First-principles data

At the r2SCAN and r2SCAN+rVV10 level, Al2S3 (Cmc21) shows an ω_LO,max of 563 cm⁻¹.